Simulation summary

AgMgBe2AlTe5 in P1, bands: r2scan, direction: fastest, kelvin: 300, field: 100, length: 50 by Monte Carlo on r²SCAN's valleys -> peak electron drift velocity 0.83 10⁷ cm/s, field E at which electron vd reaches 90% of v_max 120 kV/cm, relative decrease in electron velocity between the peak-velocity field and twice that field 14 %, electron vd (100 kV/cm) 0.70 10⁷ cm/s, mean electron energy ⟨E⟩ (F = 100 kV/cm) 0.069 eV, average electron transit velocity for the first 50 nm traveled in a 100 kV/cm field 0.69 10⁷ cm/s
BaRh2B2 in I4/mmm by r2SCAN -> B0 98 GPa
Ag1 Au1 Cl2 in R-3m, no. 166 by HSEsol, of the electrons alone, at long wavelengths -> optical anisotropy Δn 0.285, n 1.951
Y2Pd2O7 in Fd-3m by r2SCAN -> density 6.40 g/cm3, ΔE vs. competing phases -114 meV atom⁻¹, crystal binding energy relative to isolated atoms 5.45 eV per atom
Al4 Ca3 Mg2 P2 Si4 in C2/m, no. 12 by r²SCAN with the gap of HSE06, with independent particles -> imaginary refractive index k of the film at 365 nm 2.48, real part of the film's complex refractive index at 365 nm 4.01
scheelite-type YAsO4 by Boltzmann equation in r²SCAN -> relative coherence contribution to the lattice thermal conductivity at 300 K (BTE, r2SCAN) 3.00 %, max-to-min anisotropy ratio of the phonon thermal conductivity at 300 K from r²SCAN BTE calculations 1.47, lattice contribution to the thermal conductivity along the least conducting axis at 300 K, calculated by solving the BTE with the r²SCAN functional 8.86 W/m·K, ⟨Γ/ω⟩ (phonon BTE, r2SCAN, 300 K) 1.10 %, average κL at 300 K (BTE, r2SCAN) 11.63 W/m·K
Co2 Fe1 Ge1 in Fm-3m, no. 225 by a learned potential, Reuss's bound at 300 K, on a structure that the potential relaxed and DFT didn't -> Reuss-averaged bulk modulus BR at 300 K (ML potential) 185.6 GPa
KUS3 in P63/mmc by HSE06 -> theoretical Eg (direct) 1.69 eV, theoretical electronic band gap Eg with SOC included 1.57 eV
Ni3 O8 Zn2 in C2/m, no. 12 by strained cells' levels (r²SCAN, without spin-orbit coupling) -> electron deformation potential 3.0 eV
cassiterite (SnO2), (110) surface by r2SCAN -> E_vac − E_VBM 7.68 eV; vs expt.: SnO2 (P42/mnm): ionisation energy 7.9 eV (valence band maximum relative to vacuum)
Ba1 O8 Sr2 V2 in R-3m, no. 166 by HSE06 -> theoretical Eg (direct) 5.57 eV, density 4.75 g/cm3, ΔE vs. competing phases 2 meV atom⁻¹
Br1 Cl1 Ge1 in R3m, no. 160 by DD-r²SCANH with spin-orbit coupling -> theoretical band gap 3.83 eV
Cl1 P1 S2 Sn4 in C2, no. 5 by r²SCAN+rVV10 -> atomic volume 25.5 A^3/atom
(10-11) Br1 H1 Mg1 O1 surface in P63mc, no. 186 by r²SCAN+rVV10 -> surface energy 0.31 J/m²
Mg3InO4 in Pm-3m by r2SCAN -> density 4.69 g/cm3, ΔE vs. competing phases 349 meV atom⁻¹, crystal binding energy relative to isolated atoms 4.63 eV per atom, density of states at the Fermi energy 0.10 per eV per atom
Hg-1234 (Ba2Ca3Cu4HgO10) by r²SCAN+U -> modulus of rigidity 43 GPa, Young's modulus of elasticity 113 GPa